DFT results

When the (11-20) surface of Y2SSeH2 [P-3m1] (7.5 Å film) is calculated with HSE06 hybrid DFT, the calculated energy gap is 2.86 eV.
When the (0 0 1) facet of Co2Ni intermetallic [I4_1/amd] (5.2-Å-thick slab) is calculated with PBEsol+SOC, the calculated energy gap is 0.00 eV.